{"formula": "Ba2AuO2Br", "sg": "R-3m", "case": "(11-20) surface, 4.3 Å film", "xc": "SCAN+rVV10", "remark": "doubtful: it includes the strain energy of another functional's geometry", "surface energy per unit area [J/m2]": 0.5}
{"formula": "lead tin sulfide PbSn4S5", "sg": "I4", "case": "(100) face, 13.7 Å thick layer", "xc": "HISS", "ionisation energy [eV]": 4.7}
{"formula": "vanadium gallium carbide V2GaC", "sg": "P63/mmc", "case": "Al substitutional on vanadium, substitution level 1/16", "xc": "r²SCAN+rVV10", "near-Fermi-level density of states (DOS, window half-width ≈ 0.4 eV) [states/eV per atom]": 0.523}
{"formula": "ZnIn4P4S", "sg": "R3m", "case": "(11-20) surface, 4.1 Å film", "xc": "r²SCAN", "electron affinity χ [eV]": 3.6}
{"formula": "Ti2NbAl3", "sg": "Cmmm", "xc": "GGA-PBEsol", "bulk modulus B0 [GPa]": 132}
{"formula": "Mg-W-Pd compound Mg2WPd9", "sg": "P4/mmm", "case": "neutral Pd on the W site, 48-atom supercell", "xc": "BLYP", "near-Fermi-level density of states (DOS, window half-width ≈ 0.4 eV) [states/eV per atom]": 0.786}
{"formula": "B4PAs2Sb", "sg": "R3m", "case": "neutral B-on-Sb antisite, 32-atom cell, from the pure elements", "xc": "GGA-PBEsol", "defect formation enthalpy ΔHf [eV]": 0.8}
{"formula": "calcium cadmium mercury germanide Ca2CdHgGe2", "sg": "P-4m2", "xc": "LDA", "remark": "doubtful: it includes the strain energy of another functional's geometry", "ΔE_mix vs. P4/nmm CaHgGe and P4/nmm CaCdGe [meV atom⁻¹]": -6.013}
{"formula": "Cs2AgFeCl6", "sg": "Fm-3m", "case": "neutral Ag interstitial, 40-atom cell", "xc": "r²SCAN", "remark": "not the ground state", "largest displacement magnitude among host-lattice atoms [angstrom]": 1.387}
{"formula": "Au-Zn compound AuZn5", "sg": "P21/m", "case": "(010) face, 12.0 Å thick layer", "xc": "optB88-vdW", "workfunction [eV]": 3.5}
{"formula": "La-Au-Cu compound LaAuCu2", "case": "(11-20)-oriented film, ~9 Å thick, indexed on the ordered crystal's axes, outermost Au replaced by Ag", "xc": "GGA-PBEsol", "mean nearest-neighbour (NN) spacing [angstrom]": 2.623, "thickness between the outermost atoms [angstrom]": 6.648, "shortest interatomic distance between a substituted site and the remainder of the film [angstrom]": 2.666}
{"formula": "pyrite-type PtN2", "xc": "mTASK", "theoretical widest DOS gap near the Fermi level EF [eV]": 1.619, "theoretical highest occupied to lowest unoccupied eigenvalue gap [eV]": 1.619}
{"formula": "CsBrF6", "sg": "R-3m", "case": "Te substitutional on Br, substitution level 1/4", "xc": "MN15-L", "net spin magnetisation per cell [μB]": 1, "highest spin magnetic moment among all atomic sites [μB]": 0.303}
{"formula": "lanthanum bismuth oxide La3BiO", "sg": "R-3m", "case": "W substitutional on Bi, substitution level 1/7", "xc": "GGA-PBEsol", "energy of substitution [eV]": 3.9}
{"formula": "Sc-Pd-Cu compound Sc2PdCu2", "sg": "I4/mmm", "xc": "v2-sregTM", "near-Fermi-level density of states (DOS, window half-width ≈ 0.2 eV) [states/eV per atom]": 0.442}
{"formula": "ordered AtBr2.5Cl0.5", "sg": "Cm", "xc": "SCAN+rVV10", "electron effective mass m* [mₑ]": 0.59}
{"formula": "calcium cobalt arsenide CaCo2As2", "sg": "P4/nmm", "case": "(100) face, 4.0 Å thick layer", "xc": "MACE-MPA-0 (machine-learned potential)", "surface energy per unit area [J/m2]": 0.8}
{"formula": "zirconium carbide Zr3C2", "sg": "R-3m", "xc": "r²SCAN+SOC", "atomic volume [Å3/atom]": 16}
{"formula": "Ti2Sn", "sg": "P63/mmc", "case": "Pd substituting for Sn, 25% Pd", "xc": "r²SCAN", "cell parameter a [angstrom]": 4.703, "c-axis length [angstrom]": 5.559, "average nearest-neighbor distance at the 11-coordinate dopant site [angstrom]": 2.890, "ΔV/V (per-atom volumes) [%]": -2.236}
{"formula": "Ag2TcBr6", "case": "sheet", "xc": "r²SCAN", "near-Fermi-level density of states (DOS, window half-width ≈ 0.4 eV) [states/eV per atom]": 0.845}
{"formula": "Sn3Si4Ge7", "sg": "Imm2", "case": "Pb substitutional on Si (site 4 of 4), substitution level 1/8", "xc": "LDA", "remark": "doubtful: it includes the strain energy of another functional's geometry", "energy of substitution [eV]": 0.5}
{"formula": "Rb2ZnAsH(010) slab", "sg": "P21/m", "case": "8.4 Å thick layer", "xc": "BEEF-vdW", "theoretical min. direct gap [eV]": 0.792}
{"formula": "magnesium nickel telluride MgNi2Te3", "sg": "P6322", "xc": "MACE-MPA-0 (machine-learned potential)", "θD^el [K]": 208.1}
{"formula": "chalcopyrite MgSiP2", "case": "Mo substitutional on Mg, dopant: Mo, 25%", "xc": "HISS", "theoretical highest occupied to lowest unoccupied eigenvalue gap [eV]": 0.949}
{"formula": "Co2Pd", "sg": "P-62m", "case": "(10-10) surface, 15.5 Å film", "xc": "GGA-PBEsol", "surface energy per unit area [J/m2]": 2.3}
{"formula": "Pd-Zn-In compound Pd3ZnIn2", "sg": "P4/mmm", "case": "(110) face, 11.2 Å thick layer", "xc": "WC", "remark": "doubtful", "near-Fermi-level density of states (DOS, window half-width ≈ 0.2 eV) [states/eV per atom]": 0.395}
{"formula": "BaGeAs2O8", "sg": "C2/m", "case": "neutral Ge interstitial, 36-atom cell, from the pure elements", "xc": "r²SCAN-L", "remark": "doubtful: it includes the strain energy of another functional's geometry", "defect formation enthalpy ΔHf [eV]": 1.2}
{"formula": "Ti2Pd2InSb", "sg": "Fdd2", "case": "neutral Pd-on-In antisite, 24-atom cell, from the pure elements", "xc": "r²SCAN+D3(BJ)-ATM", "remark": "doubtful: it includes the strain energy of another functional's geometry", "defect formation enthalpy ΔHf [eV]": 1.9}
{"formula": "CdZn3S3Se", "sg": "Cm", "xc": "r²SCAN", "hole effective mass (harmonic mean over directions) [mₑ]": 0.436}
{"formula": "ordered WSe0.5Te1.5", "sg": "Pmc21", "xc": "rVV10", "remark": "without LO-TO splitting", "ω_max(Γ) [1/cm]": 249}
{"formula": "Ti-Cu compound TiCu5", "sg": "F-43m", "xc": "HSE06", "near-Fermi-level density of states (DOS, window half-width ≈ 0.4 eV) [states/eV per atom]": 0.431, "Voigt–Reuss–Hill shear modulus [GPa]": 61.36, "polycrystalline Young's modulus (Hill) [GPa]": 160.0, "single-crystal elastic constant C11 [GPa]": 205.4, "single-crystal elastic constant C12 [GPa]": 101.5, "single-crystal elastic constant C44 [GPa]": 68.58}
{"formula": "GeSiN2O", "sg": "Pc", "case": "C substitutional on N (site 1 of 4), substitution level 1/16", "xc": "HSE06", "energy of substitution [eV]": 3.2}